First-principles data

P4SeO7 (space group P-1, No. 2) / TASK (remark: doubtful) / hole mass (harmonic mean over directions) 2.005 m_e